DFT results

MACE-MPA-0 (machine-learned potential) predicts that Pb4C3Ge in P-43m, cubic has an enthalpy of formation of 1.2 eV atom⁻¹.
DFT-LDA predicts that TaWTe4 (tantalum tungsten telluride) in P-6m2, hexagonal (remark: doubtful: it includes the strain energy of another functional's geometry) has an enthalpy of formation of -0.2 eV atom⁻¹.
DFT (PBE) predicts that Ge3N4 (germanium nitride) in I-43d, cubic (remark: doubtful: it includes the strain energy of another functional's geometry) has an enthalpy of formation of 0.0 eV atom⁻¹. In the lab, Ge3N4 (phase not stated) shows a formation enthalpy of -15.1 kcal/mol (298 K).
r2SCAN meta-GGA gives TaW2GeSi5 in Cm, monoclinic (remark: doubtful: it includes the strain energy of another functional's geometry) an enthalpy of formation of -0.3 eV atom⁻¹.
DFT (PBE) gives NiSb (nickel antimonide) in Fm-3m, cubic an enthalpy of formation of 0.0 eV atom⁻¹. Measurements on NiSb (hexagonal, P63/mmc) find a formation enthalpy of -66 kJ/mol (298 K).
SevenNet-l3i5 (machine-learned potential) predicts that Al8P5As3 in Pm has an enthalpy of formation of -0.6 eV atom⁻¹.
DFT (PBEsol) predicts that Ag3In2CoO6 (silver indium cobalt oxide) in C2/m, monoclinic has an enthalpy of formation of -1.0 eV atom⁻¹.
TPSS predicts that ZrGe3O8 in P2/m, monoclinic (remark: doubtful: it includes the strain energy of another functional's geometry) has an enthalpy of formation of -2.1 eV atom⁻¹.